Simulation summary

[PBEsol] VPt3 in Pm-3m, Zr substituting for Pt, 1 in 24: a = 3.888 Å, average distance from the impurity site to the 12 nearest atoms = 2.782 Å, lattice volume change on a per-atom basis = 1.395 %
[PBEsol] AlCoRu in F-43m, cubic, neutral Ru monovacancy, 24-atom cell, from the pure elements: E_form = -0.6 eV
[r2SCAN] K4IBrCl2F4 in Amm2: conduction-band effective mass = 1.39 m0
[r2SCAN+SOC] Sc2C in P-3m1, Pb substituting for Sc, 1 in 18: substitution energy = 1.7 eV
[HSE06] GeSi5 in Amm2, orthorhombic, Ga on the Ge site, 1 in 12 (remark: doubtful: it includes the strain energy of another functional's geometry): substitution energy = 0.6 eV
[PBEsol] AsNb2P7Ta2 in P1, triclinic: formation energy per atom = -0.8 eV per atom
[PBEsol+DMFT] FeIr3 in Pm-3m: highest long-lived on-site d-electron moment in the paramagnetic (PM) phase = 1.140 μ_B, largest instantaneous d-shell magnetic moment = 2.169 μ_B
[r2SCAN+SOC] Cs2HgBr in Cmcm, (001) surface, 7.7 Å film (remark: doubtful: it includes the strain energy of another functional's geometry): specific surface energy = 0.2 J m⁻²